Simulation summary

GGA-PBEsol gives NaBiZr2O6 (Pmm2) a formation energy of -2.66 eV per atom.
SevenNet-l3i5 (machine-learned potential) predicts that Zr3TiO8 (P4/mmm) has a formation energy of -3.12 eV per atom.